Mo at the Σ9 (114)[1-10] symmetric tilt grain boundary in fcc Rh, one solute atom per 1.23 nm² by r2SCAN (remark: this method missed its lab check) -> solute binding energy at the most stable site relative to a substitutional site in bulk Rh, negative if bound -0.22 eV